Computed values

At the HSE06 level, Sr2Ge3Se8 [C2/m] (at p = 2 GPa) shows a calculated electronic band gap of 0.49 eV.